Calculated properties

gas-phase insertion ScCp2Cl + SiF2 → Sc(SiClF2)Cp2
functional: ωB97X-D3(BJ)
Sc-Cl distance (reacting bond in the first reactant): 2.37 Å
Sc-Cl Mayer bond order (reacting bond in the first reactant): 1.00
Hirshfeld charge on the Sc in the first reactant: 0.44 e